Compound, Space group, Method, Plasma energy in r2SCAN [eV]
AcPd2Bi2, #11, "the bands' velocities (r²SCAN, with PBEsol's spin-orbit correction)", 2.95